compound	system	functional	remark	thermochemical threshold energy at 0 K [eV]
polar dissociation of an isolated CuCl(PF3) molecule to Cu(PF3)⁺ and Cl⁻ by electron impact	-	CCSD(T)//ωB97X-D3(BJ)	not checked against measurements	7.98
gas-phase electron-impact dissociative ionization of HfCl3(hmds) to HfCl3⁺ + hmds, with 2 electrons outgoing	hmds: bis(trimethylsilyl)amido	PBE0-D3(BJ)//ωB97X-D3(BJ)	not checked against measurements	12.69
the gas-phase dissociative ionization e⁻ + SnCl3(hfac) → SnCl2(hfac) + Cl⁺ + 2 e⁻	hfac: hexafluoroacetylacetonato	B2GP-PLYP-D3(BJ)//ωB97X-D3(BJ)	not checked against measurements	16.24
reaction Co(CF3)(CO)3(g) + e⁻ → Co(CF3)(CO)2(g) + CO⁺(g) + 2e⁻	-	r2SCAN-D4//ωB97X-D3(BJ)	not checked against measurements; a ground state's spin is unsure	15.48
gas-phase dissociative ionization e⁻ + Co(CO)2(NO)(PMe3) → Co(CO)2(NO) + PMe3⁺ + 2 e⁻	-	r2SCAN-D4//ωB97X-D3(BJ)	not checked against measurements	9.72
gas-phase dissociative electron attachment e⁻ + AlMe2(hmds) → AlMe(hmds) + CH3⁻	hmds: bis(trimethylsilyl)amido	ωB97M-V//ωB97X-D3(BJ)	not checked against measurements	3.66
gas-phase dissociative electron attachment e⁻ + PtCl2(PMe3) → PtCl2⁻ + PMe3	-	B2GP-PLYP-D3(BJ)//ωB97X-D3(BJ)	not checked against measurements	-0.18
the gas-phase dissociative electron attachment e⁻ + PMe2(NEtMe) → PMe2 + NEtMe⁻	-	PBE0-D3(BJ)//ωB97X-D3(BJ)	not checked against measurements	2.28
the gas-phase dissociative electron attachment e⁻ + IrCp(NCMe) → Ir(NCMe) + Cp⁻	NCMe: acetonitrile	B2GP-PLYP-D3(BJ)//ωB97X-D3(BJ)	not checked against measurements	3.16
the gas-phase dissociative ionization e⁻ + PMe2(OiPr) → PMe2 + OiPr⁺ (rearranged) + 2 e⁻	-	PBE0-D3(BJ)//ωB97X-D3(BJ)	not checked against measurements	9.11
gas-phase dissociative ionization e⁻ + SbMe2(NiPr2) → SbMe(NiPr2)⁺ + CH3 + 2 e⁻	-	ωB97M-V//ωB97X-D3(BJ)	not checked against measurements	8.68
gas-phase dissociative ionization e⁻ + Ge(hmds)(OH) → Ge(hmds)⁺ + OH + 2 e⁻	hmds: bis(trimethylsilyl)amido	B2GP-PLYP-D3(BJ)//ωB97X-D3(BJ)	not checked against measurements	10.00
gas-phase dissociative ionization e⁻ + Co(vtms)(CO)2(NO) → Co(CO)2(NO)⁺ + SiMe3(vinyl) + 2 e⁻	vtms: vinyltrimethylsilane	r2SCAN-D4//ωB97X-D3(BJ)	not checked against measurements	9.60
gas-phase dissociative electron attachment e⁻ + BCl2(iPr-amd) → BCl2 + iPr-amd⁻	iPr-amd: N,N'-diisopropylacetamidinato	ωB97M-V//ωB97X-D3(BJ)	not checked against measurements	3.61
gas-phase dissociative ionization e⁻ + Ge(NMe2)2 → Ge(NMe2)⁺ + NMe2 + 2 e⁻	-	CCSD(T)//ωB97X-D3(BJ)	not checked against measurements	9.41
gas-phase dissociative electron attachment e⁻ + CoFCl(tmeda) → CoCl(tmeda) + F⁻	tmeda: tetramethylethylenediamine	B2GP-PLYP-D3(BJ)//ωB97X-D3(BJ)	not checked against measurements	1.54